Compound & Symmetry & Functional & Result \\
\hline
WVTe4 & P-6m2 & hybrid DFT (HSE06) & largest single-site spin moment (m$_{max}$) 1.478 Bohr magnetons \\
BaCaGe4O10 & P1 & r2SCAN+D3(BJ) & calculated band gap 3.07 eV \\
La$_{3}$O$_{4}$Br & P4/mmm & SG4 & VRH shear modulus G 20.73 GPa; Hill-averaged Young's modulus 55.28 GPa; elastic constant C$_{11}$ 147.9 GPa; elastic constant C$_{12}$ 49.84 GPa; elastic constant C$_{13}$ 21.14 GPa \\
BaSnS3 & C2/m & DFT (r2SCAN) & lowest ω$_{opt}$(Γ) (< 0 if imaginary) 44.73 cm⁻¹ \\